Calculated properties

When substitutional W on the Ta site (W(Ta)) in InTaO₄ (C2/m, monoclinic) (on 1 of 6 sublattice sites) is calculated with r2SCAN, the total spin moment m_s of the cell is 1 μB. When the neutral Cl self-interstitial (Clᵢ) in ZrSHCl (R3m, rhombohedral) (supercell of 28 atoms) is calculated with DD-RSH-CAM (remark: doubtful), the total spin moment m_s of the cell is 0.250 μB and the maximum site-projected spin moment is 0.079 μB. We ran r2SCAN on substitutional Ba on the K site (Ba(K)) (site 2 of 2) in K₂PbHgCl₆ (R3, rhombohedral) (on 1 of 6 sublattice sites) and found that its total spin moment m_s of the cell is 1 μB and its maximum site-projected spin moment is 0.412 μB. When Na substituting for Al (1-fold site) in rhombohedral Al4C3 (R-3m) (6.25% Na) is calculated with r2SCAN+D3(BJ) (remark: doubtful: the moment doesn't fit the electron count, so bands are partly filled on this k-mesh), the total spin moment m_s of the cell is 1.285 μB and the maximum site-projected spin moment is 0.472 μB.